Simulation summary

BaNiGa2 [R-3m], (11-20) surface, 10.4 Å film by r2SCAN-L -> E_vac − E_F 2.90 eV
monoclinic arsenic triselenide [C2/m], two-dimensional crystal, 2-layer slab by HSE06@PBE -> calculated smallest valence-to-conduction band gap at the same k-point 1.263 eV [lab value: bulk As2Se3 (phase not stated): smallest direct gap 2.2 eV (single crystal, optical absorption and photoconduction)]